First-principles data

1. BaPdO3 (P63/mmc): DFT-LDA average volume per atom 14.1 Å³/atom
2. HfNi2Si2 (I4/mmm), at 5 GPa: r²SCAN+rVV10 D(E) averaged from about 0.2 eV below to about 0.2 eV above EF 0.494 states/eV per atom
3. Pt5InP (P4/mmm): DFT-LDA D(E) averaged from about 0.2 eV below to about 0.2 eV above EF 0.191 states/eV per atom
4. Zn4Pt2GaSi (P-6m2): r²SCAN-L average volume per atom 15.6 Å³/atom